Compound  Symmetry  System  Functional  Result
cubic double perovskite strontium aluminum niobate  -  -  r2SCAN  calculated Kane energy at the minimum direct band gap 0.00 eV
BaZnAsH  P4/nmm  -  r2SCAN  calculated Kane energy at the minimum direct band gap 0.00 eV; calculated blueshift of the optical absorption onset from the electronic band gap 1.38 eV
KCdP  P4/nmm  -  r²SCAN+rVV10  calculated Kane energy at the minimum direct band gap 4.36 eV
KBaGeP2  Fmmm  gap: HSE06, wavelength: 589, thickness: 50  r2SCAN  calculated Kane energy at the minimum direct band gap 0.22 eV
Mg3InSb3  C222_1  -  r2SCAN  calculated Kane energy at the minimum direct band gap 1.98 eV; calculated blueshift of the optical absorption onset from the electronic band gap 0.11 eV
SrInON  P6_3mc  -  r2SCAN  calculated Kane energy at the minimum direct band gap 5.07 eV; calculated blueshift of the optical absorption onset from the electronic band gap 0.03 eV
RbBr2Cl  Pmc21  -  r²SCAN+rVV10  calculated Kane energy at the minimum direct band gap 0.00 eV
CsNbO3  P21/c  -  r2SCAN  calculated Kane energy at the minimum direct band gap 0.06 eV
Na5As2H  Cmc2_1  -  r2SCAN  calculated Kane energy at the minimum direct band gap 0.97 eV; calculated blueshift of the optical absorption onset from the electronic band gap 0.13 eV
YOBr2  C2/m  -  r²SCAN+rVV10  calculated Kane energy at the minimum direct band gap 0.01 eV
La2SnBr2  R-3m  -  r2SCAN  calculated Kane energy at the minimum direct band gap 1.20 eV; calculated blueshift of the optical absorption onset from the electronic band gap 0.19 eV
Rb2K2BeAs2  R-3m  -  r2SCAN  calculated Kane energy at the minimum direct band gap 0.00 eV
NaAg3Te4  Pnma  -  r²SCAN+rVV10  calculated Kane energy at the minimum direct band gap 0.22 eV
SnS (tin monosulfide)  Pnma  -  r2SCAN  calculated Kane energy at the minimum direct band gap 2.94 eV
Zn2B2O5  Cm  gap: HSE06, wavelength: 589, thickness: 500  r²SCAN+rVV10  calculated Kane energy at the minimum direct band gap 0.32 eV
alpha-germanium telluride  R3m  -  r2SCAN  calculated Kane energy at the minimum direct band gap 4.49 eV